{"compound": "Ge3Si", "space_group": "P63mc", "system": "(10-10) surface, 6.9 Å film, hydrogen-capped", "method": "PBEsol", "ionisation energy [eV]": 4.53}
{"compound": "(112̄0) GaAlN₂ surface", "space_group": "No. 156", "system": "9.4 Å thick film", "method": "PBEsol", "ionisation energy [eV]": 5.87}